First-principles data

Crystal; Space group; System; Method; Enthalpy relative to the P63/mmc structure [meV/atom]
sodium disulfide; No. 189; at 6 GPa; GGA-PBE; 15.58